First-principles data

Ba2SrTi3O9 [Cmm2]; r²SCAN; lattice constant a 5.605 Å; lattice constant b 16.80 Å; lattice constant c 4.016 Å